Computed values

crystal	space group	case	method	remark	E_f [eV]
B1 ZrN	-	neutral N-site vacancy (V_N), 32-atom supercell, Zr-rich conditions	GGA-PBEsol	-	-0.40
VNbSe4	P-6m2	neutral Nb vacancy, 24-atom cell, from the pure elements	GGA-PBE	doubtful: it includes the strain energy of another functional's geometry	4.00